## fluorinated ($\bar{1}$11) surface of monoclinic ZrO$_{2}$ with 18.0 F atoms per nm², reaction Zr* + 4 F* + 3 Hacnac(g) → Zr vacancy + ZrF(acnac)3(g) + 3 HF(g) (acnac = 4-iminopent-2-en-2-olate) at a top Zr atom (originally bonded to 6 F; already out on the surface, 6.4 Å from its lattice site), reconstructed surface, 1.33 nm² cell
rev-vdW-DF2//r2SCAN+rVV10 results
remark: r2SCAN+rVV10 missed its lab check on which materials etch; the last uptake includes an O atom's return to its site; the surface has many rebuilt forms, and lower ones may exist; the surface is metastable, as it has a lower form
overall reaction energy, normalised to the number of atoms removed: 2.67 eV

## sixfold-coordinated site on GaF$_{3}$(01$\bar{1}$2), reaction Ga* + 3 F* + 2 HBr(g) → Ga vacancy + GaFBr2(g) + 2 HF(g) at a top Ga atom (originally bonded to 6 F), surface unit cell of 2.01 nm²
r2SCAN+rVV10 results
remark: this method missed its lab check on which materials etch
overall reaction energy, normalised to the number of atoms removed: 3.58 eV